Computed values

sapphire (Al2O3), arsenic-for-aluminum substitution, charge -1, spin 1/2, about C3 symmetry, nucleus: Al with 6 O at 1.79 to 1.99 Å, 3.94 Å from the atom with the most spin, mean of 3 alike / PBEsol on HSE06 geometries (remark: the isotropic part lacks core polarization) / ²⁷Al Fermi contact coupling A_iso: 2.47 MHz / ²⁷Al dipolar hyperfine coupling b (A∥ = a_iso + 2b): 0.42 MHz
wurtzite AlN in P6_3mc, phosphorus-for-nitrogen substitution, charge +1, spin 1/2, about C3v symmetry, nucleus: Al with 4 N at 1.90 to 1.91 Å, 3.1 Å from the atom with the most spin / r2SCAN on HSE06 geometries (remark: the isotropic part lacks core polarization) / ²⁷Al Fermi contact coupling A_iso: 6.60 MHz / ²⁷Al dipolar hyperfine coupling b (A∥ = a_iso + 2b): 0.18 MHz